Crystal, Symmetry, Functional, Remark, Calculated min. direct gap [eV], Calculated Eg^SOC [eV]
tetragonal PrMnO4, I41/amd, HSE06, 4f levels left out, 3.37, 3.21